DFT results

trigonal Re2S3Se [P3m1, No. 156] / optB86b-vdW (remark: doubtful: it includes the strain energy of another functional's geometry) / formation energy -0.33 eV per atom